We ran optB88-vdW on a (101)-oriented surface of WTi4Ge3 [I4/mcm] (9.0 Å film) and found that its calculated bandgap energy is 0.0 eV.
When a two-dimensional structure of Y2OBr2 [C2/m] (1 layer) is calculated with r2SCAN+D3(BJ), the calculated bandgap energy is 0.2 eV.
When the (110) surface of MnCu3Al4 [P4/mmm] (4.1 Å film) is calculated with HSE, the calculated bandgap energy is 0.0 eV.
When Ti2NSb [P63/mmc] is calculated with HSE, the calculated bandgap energy is 0.0 eV.